First-principles data

Y3NiPd (Pnnm) by r²SCAN => formation energy -0.51 eV per atom
AgSn2Te3 (P4/mmm, no. 123), (111) surface by r²SCAN => surface formation energy 0.26 J/m^2
Na3TaF8 (C2/c) by r²SCAN => crystallographic density Dx 4.60 g/cm³, energy relative to competing phases -43 meV atom⁻¹, cohesive energy (E_coh) 4.85 eV per atom
Co4Fe5 (I4/mmm, no. 139) by r²SCAN => compression modulus 199 GPa
Hf3Te4 (P63/m, no. 176) by r²SCAN+rVV10 => calculated band-gap energy 0.00 eV
GeHf2Pt2Sn (I-42d, no. 122) by r²SCAN+rVV10 => net spin moment 0.00 Bohr magnetons per atom
Mn4O9Sb2 (P3c1, no. 158) by r²SCAN+U => maximum local magnetic moment 4.24 μ_B, saturation magnetic polarisation Js 0.00 T, E(lowest non-FM order) − E(FM) -33 meV per magnetic atom
BaC2N2TaZr2 (R-3m, no. 166), (0001) surface by r²SCAN => work function φ 2.55 eV
B4Re3 (P63/mmc, no. 194), (10-13) surface by r²SCAN => surface formation energy 2.64 J/m^2
FNaO6Sr6 (P1, no. 1) by PBEsol => V/N 16.6 Å³/atom
Ag4F5MoNb5O15 (P1, no. 1) by r²SCAN+rVV10 => formation energy -2.35 eV per atom
Hf3NOs2Re (Fd-3m, no. 227), (311) surface by r²SCAN => surface formation energy 2.91 J/m^2